Calculated properties

formula & space group & method & formation energy [eV per atom] \\
\hline
niobium chromium boride NbCrB & Pnma & DFT (r2SCAN) & -0.48 \\
lithium osmium hydride Li$_{3}$OsH$_{7}$ & Cm & DFT (r2SCAN) & -0.36 \\